DFT results

* the aqueous equilibrium [Cu(H2O)4]⁺ + C2H7NO ⇌ [Cu(C2H7NO)(H2O)2]⁺ + 2 H2O, ligand, in any protonation state: ethanolamine: ωB97M-V/C-PCM//B3LYP-D4 with no outer waters (remark: the same calculation in ωB97M-V/SMD missed its lab check) lg K for complex formation at 25 °C 6.6
* complex formation equilibrium NH<sub>2</sub>OH + [Co(H<sub>2</sub>O)<sub>6</sub>]²⁺ ⇌ [Co(NH<sub>2</sub>OH)(H<sub>2</sub>O)<sub>5</sub>]²⁺ + H<sub>2</sub>O in aqueous medium, ligand, in any protonation state: hydroxylamine: ωB97M-V/SMD//B3LYP-D4 with 12 explicit outer waters (remark: this method missed its lab check; the method's mean absolute error on like measurements is 1.8 log units) lg K for complex formation at 25 °C 3.8, ΔG°_rxn(25 °C) -21.7 kJ mol⁻¹
* complex formation equilibrium C<sub>3</sub>H<sub>4</sub>N<sub>2</sub> + [Pd(H<sub>2</sub>O)<sub>4</sub>]²⁺ ⇌ [Pd(C<sub>3</sub>H<sub>4</sub>N<sub>2</sub>)(H<sub>2</sub>O)<sub>3</sub>]²⁺ + H<sub>2</sub>O in aqueous medium, ligand, in any protonation state: imidazole: LC-ωPBE-D3(BJ)/SMD//B3LYP-D4 with no outer waters (remark: the same calculation in ωB97M-V/SMD missed its lab check; the method's mean absolute error on like measurements is 8.8 log units) lg K for complex formation at 25 °C 14.7
* complexation equilibrium [Ru(C<sub>2</sub>H<sub>4</sub>NO<sub>2</sub>)(H<sub>2</sub>O)<sub>4</sub>]²⁺ + C<sub>2</sub>H<sub>4</sub>NO<sub>2</sub>⁻ ⇌ [Ru(C<sub>2</sub>H<sub>4</sub>NO<sub>2</sub>)<sub>2</sub>(H<sub>2</sub>O)<sub>2</sub>]⁺ + 2 H<sub>2</sub>O in water, ligand, in any protonation state: glycinate: r2SCAN-D4/SMD//B3LYP-D4 with 12 explicit outer waters (remark: the same calculation in ωB97M-V/SMD missed its lab check; the method's mean absolute error on like measurements is 1.9 log units) lg K for complex formation at 25 °C 14.4
* the aqueous equilibrium [Fe(H2O)6]³⁺ + HS⁻ ⇌ [Fe(HS)(H2O)5]²⁺ + H2O, ligand, in any protonation state: sulfide: PBE0-D3(BJ)/SMD//B3LYP-D4 with no outer waters (remark: the same calculation in ωB97M-V/SMD missed its lab check; the method's mean absolute error on like measurements is 8.8 log units) lg K for complex formation at 25 °C 23.6
* ligand exchange in water ([Cd(NO<sub>3</sub>)(H<sub>2</sub>O)<sub>5</sub>]⁺ + NO<sub>3</sub>⁻ ⇄ [Cd(NO<sub>3</sub>)<sub>2</sub>(H<sub>2</sub>O)<sub>4</sub>] + H<sub>2</sub>O), ligand, in any protonation state: nitrate: DLPNO-CCSD(T)/CBS//B3LYP-D4 plus ωB97M-V/SMD solvation with no outer waters (remark: the same calculation in ωB97M-V/SMD missed its lab check; the method's mean absolute error on like measurements is 9.5 log units) lg K for complex formation at 25 °C 1.3
* the aqueous equilibrium [Cu(H2O)6]²⁺ + CHN4⁻ ⇌ [Cu(CHN4)(H2O)4]⁺ + 2 H2O, ligand, in any protonation state: tetrazolate: ωB97M-V/SMD//B3LYP-D4 with 12 explicit outer waters (remark: this method missed its lab check; the method's mean absolute error on like measurements is 1.8 log units) lg K for complex formation at 25 °C 4.1, ΔG°_rxn(25 °C) -23.5 kJ mol⁻¹
* [Ni(H<sub>2</sub>O)<sub>6</sub>]²⁺ + C<sub>6</sub>H<sub>4</sub>N<sub>3</sub>⁻ = [Ni(C<sub>6</sub>H<sub>4</sub>N<sub>3</sub>)(H<sub>2</sub>O)<sub>5</sub>]⁺ + H<sub>2</sub>O (aqueous), ligand, in any protonation state: benzotriazole: r2SCAN-D4/SMD//B3LYP-D4 with 12 explicit outer waters (remark: the same calculation in ωB97M-V/SMD missed its lab check; the method's mean absolute error on like measurements is 1.9 log units) lg K for complex formation at 25 °C 7.4